Relaxed structures from a DFT study of MoO2Cl2 adsorbed on InP(100)-(2×2), ending in P dimers with one H each

They can include metastable forms and reference structures, such as a clean host or a free molecule. Learned potentials proposed many of the starting structures, and made any amorphous part.

A slab (Cl2H8In32MoO2P40), relaxed in r2SCAN+rVV10 with the first 36 atoms held:
85
Lattice="11.7716 0 0 0 11.7716 0 0 0 35" pbc="T T F"
H 9.888 3.954 5
H 4.827 4.875 5
H 4.002 9.84 5
H 10.713 10.761 5
P 0.841 0.858 5.992
P 7.988 2.084 5.992
P 6.727 6.744 5.992
P 2.102 7.97 5.992
P 9.548 3.659 6.342
P 5.167 5.169 6.342
P 3.662 9.545 6.342
P 11.052 11.055 6.342
In 8.865 0.208 7.516
In 11.735 2.735 7.516
In 6.096 2.969 7.502
In 8.619 5.86 7.502
In 2.979 6.093 7.516
In 5.849 8.621 7.516
In 0.21 8.854 7.502
In 2.733 11.746 7.502
P 4.414 1.472 8.81
P 10.3 7.357 8.81
P 1.472 4.414 8.851
P 7.357 10.3 8.851
P 7.357 4.414 9.139
P 1.472 10.3 9.139
P 10.3 1.472 9.177
P 4.414 7.357 9.177
In 0 0 10.48
In 5.886 0 10.48
In 2.943 2.943 10.48
In 8.829 2.943 10.48
In 0 5.886 10.48
In 5.886 5.886 10.48
In 2.943 8.829 10.48
In 8.829 8.829 10.48
P 4.469 4.344 11.95
P 1.406 7.404 11.943
P 10.345 10.237 11.946
P 4.367 10.366 11.947
P 1.545 1.416 11.962
P 7.292 1.524 11.951
P 10.246 4.483 11.95
P 7.428 7.305 11.965
In 0.006 2.957 13.249
In 2.948 5.881 13.248
In 5.901 8.854 13.268
In 8.811 11.752 13.26
In 2.976 0.003 13.59
In 5.871 2.931 13.583
In 8.853 5.887 13.599
In 11.742 8.807 13.558
P 10.303 1.466 14.631
P 4.41 7.37 14.633
P 1.446 4.45 14.653
P 7.332 10.334 14.693
P 7.355 4.405 15.138
P 1.486 10.248 15.086
P 4.442 1.459 15.172
P 10.3 7.371 15.173
In 11.655 0.077 16.288
In 2.798 3.087 16.286
In 5.822 6.137 16.346
In 8.88 2.675 16.355
In 0.277 5.888 16.391
In 3.034 8.602 16.396
In 8.56 8.885 16.368
In 6.115 11.703 16.473
P 10.994 3.757 17.534
P 0.746 2.125 17.586
P 3.675 5.193 17.555
P 5.192 9.516 17.586
P 9.538 11.031 17.565
P 8.018 0.854 17.94
P 2.121 6.755 17.928
P 6.75 7.945 17.902
Cl 2.617 11.696 18.238
H 10.772 3.944 18.918
H 3.993 4.817 18.879
H 4.849 9.807 18.924
H 9.935 10.732 18.889
Mo 2.066 1.92 19.709
O 1.682 3.565 19.913
Cl 4.355 2.01 20.031
O 1.221 1.087 20.895

A slab (Cl2H8In32MoO2P40), relaxed in r2SCAN+rVV10 with the first 36 atoms held:
85
Lattice="11.7716 0 0 0 11.7716 0 0 0 35" pbc="T T F"
H 9.888 3.954 5
H 4.827 4.875 5
H 4.002 9.84 5
H 10.713 10.761 5
P 0.841 0.858 5.992
P 7.988 2.084 5.992
P 6.727 6.744 5.992
P 2.102 7.97 5.992
P 9.548 3.659 6.342
P 5.167 5.169 6.342
P 3.662 9.545 6.342
P 11.052 11.055 6.342
In 8.865 0.208 7.516
In 11.735 2.735 7.516
In 6.096 2.969 7.502
In 8.619 5.86 7.502
In 2.979 6.093 7.516
In 5.849 8.621 7.516
In 0.21 8.854 7.502
In 2.733 11.746 7.502
P 4.414 1.472 8.81
P 10.3 7.357 8.81
P 1.472 4.414 8.851
P 7.357 10.3 8.851
P 7.357 4.414 9.139
P 1.472 10.3 9.139
P 10.3 1.472 9.177
P 4.414 7.357 9.177
In 0 0 10.48
In 5.886 0 10.48
In 2.943 2.943 10.48
In 8.829 2.943 10.48
In 0 5.886 10.48
In 5.886 5.886 10.48
In 2.943 8.829 10.48
In 8.829 8.829 10.48
P 7.289 1.523 11.947
P 4.465 4.346 11.947
P 10.251 4.48 11.95
P 1.403 7.41 11.947
P 10.353 10.233 11.948
P 4.36 10.371 11.95
P 1.541 1.419 11.963
P 7.431 7.301 11.961
In 2.92 5.86 13.246
In 5.896 8.847 13.247
In 8.826 11.765 13.247
In 0.01 2.962 13.267
In 2.97 0.007 13.598
In 5.862 2.926 13.576
In 8.86 5.889 13.594
In 11.755 8.82 13.577
P 10.288 1.483 14.636
P 4.395 7.364 14.607
P 1.461 4.427 14.684
P 7.35 10.32 14.657
P 7.37 4.38 15.115
P 1.464 10.297 15.132
P 4.418 1.48 15.181
P 10.335 7.345 15.166
In 11.711 0.258 16.344
In 5.75 6.013 16.271
In 2.978 8.561 16.346
In 8.7 8.963 16.312
In 8.912 2.706 16.4
In 2.687 3.003 16.383
In 0.242 5.806 16.44
In 6.157 11.742 16.387
P 5.104 9.602 17.517
P 11.072 3.633 17.581
P 3.653 5.161 17.565
P 6.681 8.017 17.576
P 9.566 11.076 17.565
P 7.997 0.853 17.928
P 0.859 2.065 17.902
P 2.115 6.741 17.927
Cl 8.646 6.006 18.448
H 10.738 3.934 18.919
H 4.054 4.884 18.893
H 4.883 9.785 18.902
H 9.878 10.708 18.894
Mo 7.29 7.369 19.991
O 5.659 7.049 20.303
O 7.608 8.996 20.323
Cl 8.428 6.218 21.622
